Formula; Space group; System; Functional; Remark; Result
gaseous OsO2Cl; -; name: chlorodioxoosmium; binary-encounter-Bethe (BEB) theory on Hartree-Fock orbitals with an ωB97M-V threshold; "not checked against measurements; Hartree-Fock's electronic state may differ from DFT's"; "total electron impact ionisation cross-section at 100 eV 9.25 Å²; total electron impact ionisation cross-section at 200 eV 7.81 Å²; total electron impact ionisation cross-section at 500 eV 4.83 Å²; total electron impact ionisation cross-section at 1000 eV 2.99 Å²"
substitutional Mo at a site 2.2 Å below the Ta(110) surface; -; -; BEEF-vdW on rescaled rev-vdW-DF2 geometries; the same calculation in rev-vdW-DF2 missed its lab check on pure metals; "substitution energy E_sub (Mo on the Ta site, elemental solid reference states) -0.31 eV; E_seg (vs. equivalent site 4.6 Å deep, negative when this site is preferred) 0.07 eV"
isolated neutral Br–Hf atom pair; -; different orbitals for different spins, lowest state found; scalar-relativistic r2SCAN; -; "number of spin-up minus spin-down electrons with the atoms 0.8 Å apart 1; number of spin-up minus spin-down electrons with the atoms 0.9 Å apart 1; number of spin-up minus spin-down electrons with the atoms 1 Å apart 1; number of spin-up minus spin-down electrons with the atoms 1.1 Å apart 1; number of spin-up minus spin-down electrons with the atoms 1.2 Å apart 3; number of spin-up minus spin-down electrons with the atoms 1.3 Å apart 3"
bare Si(100) p(2×2) surface with tilted dimers; -; "C atom (in C9H17HfN2; bonded to 3 H and N; one of 4 alike) of the adsorbed product of the step HfCp(NMe2)3 → Hf(C5H5)(NMe2)2* + NMe2*, surface coverage 0.85 nm⁻²"; r2SCAN+rVV10; the product may have lower forms; "shortest C–H bond 1.09 Å; longest C–H bond length 1.10 Å; bond length d(C-N) 1.48 Å; z − z(top heavy atom of the adsorbate-free surface) 1.2 Å"
rearranged configuration of a-SiO2 with surface OH after HCl adsorption at 2.8 molecules/nm²; -; surface unit cell of 1.45 nm²; HSE06//r2SCAN+rVV10; "a rebuilt layer, which a real surface needn't reach; one patch of a glass that a learned potential made"; E_vac(modified) − E_vac(unmodified), each relative to the potential deep in the slab 0.73 eV
cubic rhodium silicide (RhSi); P2_13, cubic; free-standing [111] nanowire (d = 0.64 nm), 20-atom Rh10Si10 repeat unit; RPBE on rescaled r2SCAN geometries; -; theoretical energy gap 0.12 eV
adsorbate-free Rh (111) facet; -; "C atom (in CH3Cl2Si; bonded to 3 H and Si) of reacted SiMeCl3 (split into CH3Cl2Si (on Rh) and Cl (on Rh)), surface coverage 1.01 nm⁻²"; r2SCAN+rVV10; other products may be lower; "bond length d(C-H) 1.09 Å; bond length d(C-Si) 1.86 Å; z − z(top heavy atom of the adsorbate-free surface) 3.7 Å"
gaseous AuMe2(PMe3); -; name: dimethyl(trimethylphosphine)gold; ωB97M-V without VV10//ωB97X-D3(BJ); -; permanent dipole moment 5.71 D